DFT results

crystal, symmetry, theory, total magnetic moment per atom [μ_B/atom]
tetragonal LiCo2As2, I4/mmm, r²SCAN, 0.00